DFT results

We ran DFT (r2SCAN) on Ba₃SiS₅ (No. 140) and found that its hole effective mass (harmonic mean over directions) is 0.685 m₀.